DFT-HSE06 run on Co6Ni3Cu [Amm2], (010) surface, 12.3 Å film finished: theoretical band gap E_g = 0.00 eV
DFT-PBEsol run on Sr2Ag6Sn, (10-10) film, about 10 Å thick (on the ordered crystal's own axes), with Cu for the outermost Ag finished: theoretical band gap E_g = 0.00 eV